First-principles data

RPBE predicts that a (0001)-oriented surface of Mn-Pt-Al compound MnPtAl in P63/mmc has an adsorption energy of H by RPBE of -0.03 eV. HSE06+D3 gives Bi4As2Se3 in P-3m1 a magnetic moment of 0.0 μB/atom. r2SCAN+U predicts that ZrTi2O6 (zirconium titanium oxide) in P1 has a density of 4.78 g/cm³ and an energy above competing phases of 31 meV/atom. In the lab, ZrTi2O6 (srilankite, Pbcn) shows a density of 4.77 g/cm³. r2SCAN+rVV10 gives YPd2Si2 (yttrium palladium silicide) in I4/mmm a volume of 17 Å³/atom.